With PBEsol (partly with r2SCAN force constants) + T-matrix and Boltzmann transport, we obtain for the Bi_C defect in zincblende SiC (defect charge +1, concentration 1e20 cm⁻³, carrier-phonon scattering not included) (remark: the same calculation in r2SCAN missed its lab check on dopants that give free carriers; the defect's scattering is probably a little low) a lattice thermal conductivity at 300 K (with only the defect's force-constant change) of 277 W/(m K).

Calculations on Nb on Ga's site in ZnInGaO4 (R3m) (ordered model, charge +2, no free-carrier scattering, 1e20 defects/cm³, averaged over directions) with r2SCAN + T-matrix and Boltzmann transport (remark: this method missed its lab check on dopants that give free carriers; the defect's scattering is probably a little low; the real, disordered material conducts heat much less well) yield a lattice thermal conductivity at 300 K (free paths limited by boundaries to 20 nm) of 5.11 W/(m K), a lattice thermal conductivity at 300 K (free paths limited by boundaries to 100 nm) of 8.99 W/(m K) and a lattice thermal conductivity at 300 K (free paths limited by boundaries to 1000 nm) of 15.4 W/(m K).

Calculations on In on Al's site in α-Al2O3 (R-3c) (charge -2, In relaxed off the site, no free-carrier scattering, 1e20 defects/cm³, averaged over directions) with r2SCAN + T-matrix and Boltzmann transport (remark: this method missed its lab check on dopants that give free carriers; may not be converged in the phonon mesh) yield a lattice thermal conductivity at 300 K (with only the defect's mass change) of 30.4 W/(m K).

With HSE06 (partly with r2SCAN force constants) + T-matrix and Boltzmann transport, we obtain for the Fe_i defect in diamond (C) (1 × 10²⁰ cm⁻³ defects in the -1 charge state, 1 unpaired electron each, excluding scattering by free carriers) (remark: the same calculation in r2SCAN missed its lab check on dopants that give free carriers; leaves out scattering by the defect's spin or reorientation; rough, as its spin state depends on the k-points) a lattice thermal conductivity at 300 K (with only the defect's force-constant change, as if it had no mass) of 357 W/(m K).

With PBEsol (partly with r2SCAN force constants) + T-matrix and Boltzmann transport, we obtain for B on Al's site in wurtzite AlN (P63mc) (neutral, 1e20 defects/cm³, averaged over directions) (remark: the same calculation in r2SCAN missed its lab check) a lattice thermal conductivity at 300 K (free paths limited by boundaries to 20 nm) of 30.5 W/(m K), a lattice thermal conductivity at 300 K (free paths limited by boundaries to 100 nm) of 73.3 W/(m K) and a lattice thermal conductivity at 300 K (free paths limited by boundaries to 1000 nm) of 150 W/(m K).